First-principles data

| crystal | space group | system | functional | result |
|---|---|---|---|---|
| Hf35Al14C21Br | R3, No. 146 | non-spin-polarized | DFT (r2SCAN) | density ρ 10.30 g/cm^3; E_coh 6.93 eV atom⁻¹; density of states at the Fermi level 0.291 per eV per atom |
| Zr3Co8Al | R3m | - | DFT (r2SCAN) | density ρ 7.93 g/cm^3; signed distance to the hull of all other phases (positive above) 65 meV atom⁻¹; E_coh 5.12 eV atom⁻¹; density of states at the Fermi level 0.93 per eV per atom |
| ReBe16Sn15As32 | P-4, No. 81 | - | DFT (r2SCAN) | density ρ 5.30 g/cm^3; signed distance to the hull of all other phases (positive above) 38 meV atom⁻¹; E_coh 3.48 eV atom⁻¹ |
| Pb3SnTe4 | P4/mmm, No. 123 | - | DFT (r2SCAN) | density ρ 7.57 g/cm^3; signed distance to the hull of all other phases (positive above) 5 meV atom⁻¹; E_coh 3.04 eV atom⁻¹ |